First-principles data

Within vdW-DF3-opt2, a (010) slab of MgTiAu$_{4}$ (t$_{film}$ ≈ 9 Å, surface ∥ parent {001}_tet, Hg replacing the outermost Au) is found to have a calculated band gap of 0.00 eV.
Within r2SCAN+rVV10, Mg$_{2}$Ti$_{4}$CN (P$\bar{3}$m1) is found to have a density of states within about 0.4 eV of the Fermi level of 0.634 states/eV per atom.
Within vdW-DF2, Bi substituting for Pd in MoSi2-type Ti2Pd (I4/mmm) (1 in 9) is found to have a density of states within about 0.4 eV of the Fermi level of 0.940 states/eV per atom.
Within HSE06, a neutral titanium-site vacancy (site 2 of 2) in TiNbC (R3m) (24-atom simulation cell) is found to have a density of states within about 0.4 eV of the Fermi level of 0.424 states/eV per atom.
Within r2SCAN+SOC, a neutral aluminum-on-platinum antisite (next to 8 Al and 2 Ir) in IrPt$_{2}$CuAl$_{8}$ (C222) (vs. pure elements, 36 atoms/cell) (remark: doubtful: it includes the strain energy of another functional's geometry) is found to have a defect formation energy of 1.40 eV.
Gold on the copper site (site 2 of 2) in MgCu$_{2}$Zn$_{10}$ (P$\bar{1}$) (site fraction 1/4) was studied in r2SCAN (remark: doubtful: the k-mesh, or the interpolation on it, may be too coarse), where its lattice constant a equals 5.128 Å, its lattice constant b equals 6.463 Å and its lattice constant c equals 6.707 Å.
ZnGeS3 (R-3) was studied in PBE0-1/3, where its calculated band gap equals 3.20 eV.
Within revTPSS, V8O19N (P1) is found to have a largest spin moment on one atom of 0.522 μB.
Within HSE06, arsenic on the sulfur site (next to 2 Mo and 1 W) in WMo$_{3}$S$_{4}$Se$_{4}$ (Imm2) (x_As = 6.25%) is found to have a calculated widest gap near the Fermi level of 1.137 eV and a calculated gap between filled and empty levels of 0.000 eV.
In substituting for Sn in Zr6PdSn2 (P31m) (1 in 6) was studied in PET-OMat-S (machine-learned potential), where its substitution energy equals 0.84 eV.
In$_{8}$Al$_{2}$As$_{8}$BiSb (Pm) was studied in r2SCAN-L, where its volume equals 29.2 Å³ per atom.
the (110) LiHTe surface (Pmc2$_{1}$) (7.4 Å thick film) was studied in r2SCAN+D4 (remark: doubtful: it includes the strain energy of another functional's geometry), where its surface energy equals 0.20 J/m².